DFT results

compound  space group  system  method  remark  result
ordered Rb₀.₄K₀.₆Cl (010) surface  C2/m, no. 12  10.7 Å film  PBE  -  ionization potential 5.49 eV
Li4Zn4As3P  P-43m  -  LAK  doubtful: it includes the strain energy of another functional's geometry  energy of mixing from LiZnP and LiZnAs in the F-43m structure 2.308 meV/atom
CaBe₂As₂ (11-20) surface  P-3m1, no. 164  7.7 Å film  r²SCAN  -  surface energy 0.70 J/m²
monoclinic copper difluoride (010) surface  P2₁/c, no. 14  9.3 Å film  PBEsol  -  density of states within about 0.2 eV of the Fermi level 0.891 states/eV per atom
SnC3O8  C2  Al substituting for C (site 1 of 2), 1 in 6  PBEsol  -  net spin moment of the cell 1 μB; largest spin moment on one atom 0.331 μB
AlIn₅P₂As₃Sb  P1, no. 1  -  r²SCAN  -  volume 27.5 Å³ per atom
argutite (germanium(IV) oxide)  -  (100) face, 11.1 Å film  PBE  doubtful: it includes the strain energy of another functional's geometry  surface energy 0.86 J/m²
NiCu₆  -  film, in (001) orientation,, about 8 Å thick ({311} on the underlying cubic axes), with Au for the outermost Cu  PBEsol  -  mean distance to the nearest neighbour 2.500 Å; distance from a replaced site to the nearest atom of the rest of the film 2.598 Å
Hf  P6/mmm  (0001) surface, 13.1 Å film  LDA  -  mean distance to the nearest neighbour 2.838 Å; distance between the film's outermost nuclei 11.76 Å; shortest distance between two atoms 2.806 Å
Hf₂Zr₂CN₂  R3m, no. 160  neutral hafnium interstitial (Hfᵢ), 28-atom cell  WC  -  density of states within about 0.4 eV of the Fermi level 0.352 states/eV per atom
SrHfRu₂Ge₂ (100) surface  Pmn2₁, no. 31  4.4 Å film  PET-OMat-S (machine-learned potential)  -  surface energy 0.90 J/m²
cubic KBH4  F-43m  (110) surface, 9.4 Å film  r²SCAN  doubtful: it includes the strain energy of another functional's geometry  surface energy 0.25 J/m²
SnSi₅ (010) surface  Imm2, no. 44  5.9 Å film, hydrogen-capped  PBEsol  -  surface energy relative to the bulk and H2 molecules 0.180 J/m²
B2 ruthenium monoaluminide  Pm-3m, no. 221  neutral aluminum-site vacancy (V_Al), 32-atom cell  PBE  -  density of states within about 0.4 eV of the Fermi level 0.848 states/eV per atom
In₃PAs₂ (100) surface  C2, no. 5  6.3 Å film  LDA  -  ionization potential 5.14 eV
BiSb₃Te₆  Cm, no. 8  free-standing 2D crystal, 1 layer  PBE+D3  -  hole mass (harmonic mean over directions) 0.246 m_e